Calculated properties

Q: What does BEEF-vdW give for A15 V3Pd?
A: The electronic density of states near the Fermi level (within about 0.4 eV) is 1.386 states/eV per atom.

Q: What does r2SCAN meta-GGA give for a sodium-on-tantalum substitution in Ta3Sn (No. 223) (1 in 24)?
A: The electronic density of states near the Fermi level (within about 0.4 eV) is 0.816 states/eV per atom.

Task: estimate the HSEsol result for a tungsten-on-titanium substitution in TiNb5 (No. 12) (1 in 4).
Answer: electronic density of states near the Fermi level (within about 0.4 eV) 1.153 states/eV per atom

Task: estimate the r2SCAN meta-GGA result for Ca2IrRh3 (No. 166).
Answer: electronic density of states near the Fermi level (within about 0.4 eV) 0.952 states/eV per atom

Q: What does r2SCAN meta-GGA give for Ti2Rh (No. 63)?
A: The electronic density of states near the Fermi level (within about 0.4 eV) is 0.863 states/eV per atom.

Task: estimate the r2SCAN meta-GGA result for a neutral bismuth-on-calcium antisite defect in Ca2GaBi4 (No. 139) (28-atom cell).
Answer: electronic density of states near the Fermi level (within about 0.4 eV) 0.400 states/eV per atom

Task: estimate the GGA-PBEsol result for LaYPt4Ni6 (No. 71).
Answer: electronic density of states near the Fermi level (within about 0.4 eV) 1.040 states/eV per atom, spin polarization near EF -15.35 %, Voigt–Reuss–Hill shear modulus 75.36 GPa, VRH Young's modulus 198.0 GPa, highest Γ-point phonon frequency of the simulation cell 272.1 cm-1 and maximum site-projected spin moment 0.280 Bohr magnetons

Q: What does DFT-LDA give for MgRuNiGa (No. 216)?
A: The electronic density of states near the Fermi level (within about 0.4 eV) is 0.469 states/eV per atom.